{"formula": "GeSiO4", "sg": "I-4", "case": "on the lattice of SnSiO4", "xc": "TASK", "theoretical bandgap [eV]": 6.52}